First-principles data

crystal & symmetry & system & functional & remark & result \\
\hline
BaLa2O2 & I4/mmm & +3% biaxial strain in the (110) plane, other dimensions held & r²SCAN & - & average nearest-neighbor distance 2.770 Å; shortest Ba–X distance (X in the first shell) 4.248 Å; maximum first-shell Ba–neighbour separation r$_{max}$ 4.248 Å \\
SbTe & Fm-3m & on the lattice of AsTe & AM05 & - & electronic density of states near the Fermi level (within about 0.2 eV) 0.488 states/eV per atom; average v$_F$ 15.85 10⁵ m/s \\
In$_2$Sr$_3$O$_5$Se & P4/mmm & - & EV93 & - & average ε$_∞$ 4.623; directionally averaged long-wavelength refractive index 2.150 \\
Mn$_8$CaBaAs$_4$ & P2/m & - & PBEsol & doubtful: the cells may be in different spin or electronic states, so their differences needn't come from the stated change & magnetic moment 0.5 μB/atom \\